optB88-vdW predicts that Nb4TaW [P2/m] (remark: doubtful: it includes the strain energy of another functional's geometry) has an E_mix (ref. Nb2W and Nb2Ta, both I4/mmm) of 6.471 meV/atom.